WC run on Ag₂ScInS₄ (space group I4̄, #82) finished: formation energy = -0.8 eV/atom
r2SCAN-L run on BaCd₂PtSi (space group I4mm, #107) finished: formation energy = -0.5 eV/atom
SCAN run on Ta2RuRh (space group Fm-3m) finished: formation energy = -0.3 eV/atom
DFT (LDA) run on Cd3ZnS3Se (space group R3m) finished: formation energy = -0.7 eV/atom
BEEF-vdW run on RbKCd₂Sb₂ (space group P3̄m1, #164) finished: formation energy = -0.4 eV/atom
HSE06+D3(BJ) run on ZrMo₃S₄Se₂Te₂ (space group P1, #1) (remark: doubtful: it includes the strain energy of another functional's geometry) finished: formation energy = -0.8 eV/atom
SevenNet-0 (machine-learned potential) run on Fe2Ni2Tl (space group R-3m) finished: formation energy = 0.2 eV/atom
SevenNet-0 (machine-learned potential) run on WAuSe₄ (space group P2/m, #10) (remark: doubtful: it relaxed to a cell whose proportions differ from the given one's by over 8%) finished: formation energy = -0.2 eV/atom